tetragonal KSrSb (space group P4/nmm, No. 129) by DFT-PBEsol → formation energy -0.74 eV/atom
Hf2AlN MAX phase (space group P63/mmc) by r2SCAN+rVV10 → formation energy -1.21 eV/atom
PtCuGa2 (space group I-4m2) by DFT-HSE06 → formation energy -0.44 eV/atom
Sr2Al3Ge (space group R-3m) by MACE-MPA-0 (machine-learned potential) → formation energy -0.33 eV/atom
trigonal ordered Ga0.5Al0.5P0.25As0.75 (space group P3m1, No. 156) by DFT-r2SCAN → formation energy -0.56 eV/atom
Sn2SeTe (space group Pmmn) by PET-OMAD-S (machine-learned potential) → formation energy -0.36 eV/atom
AlSBr (space group P3m1) by SG4 (remark: doubtful: it includes the strain energy of another functional's geometry) → formation energy -1.08 eV/atom
rhombohedral ordered In0.4Ga0.6As0.8Sb0.2 (space group R3m, No. 160) by SG4 → formation energy -0.13 eV/atom